formula	space group	system	method	result	experiment
Ti2ClF7	C2/c	-	r²SCAN	volume 16.0 Å³/atom	-
Ge2 Ru1 S14 Y6	P3, #143	-	r2SCANh	net magnetic moment 0.00 μB/atom	-
alpha-Pt2Si	-	(001) facet	r2SCAN+rVV10	surface energy 1.85 J/m2	-
Mo2ReIr2B3	P3m1	-	r²SCAN	bulk modulus 301 GPa	-
N10 Nb3 Ti5	Amm2, #38	-	r²SCAN	bulk modulus 266 GPa	-
CoPt8	Immm	-	r²SCAN	volume 15.0 Å³/atom	-
Ni7 Pd3	C2/m, #12	-	r²SCAN	volume 12.0 Å³/atom	-
Al1 Ge1 Se1	P-3m1, #164	-	HSE06+D3	net magnetic moment 0.00 μB/atom	-
chalcopyrite CuInS2	I-42d, #122	-	HSE	calculated least direct gap 1.29 eV; density 4.68 g/cm³; energy above competing phases -80 meV/atom	band gap = 1.55 eV (chalcopyrite, direct), density = 4.75 g/cm³ (chalcopyrite)
TiTa4N5	R-3m	(01-12) surface	r²SCAN	work function 3.93 eV	-
Ag1 As1 Cu2 Se4	I-42m, #121	-	r2SCAN+rVV10	density 5.79 g/cm³; energy above competing phases 15 meV/atom; cohesive energy 3.30 eV/atom; states at Fermi level 0.04 per eV per atom	-
Al2 Hg3 Li2 Mg2 S9	P1, #1	(10-1) facet	r2SCAN+rVV10	surface energy 0.67 J/m2	-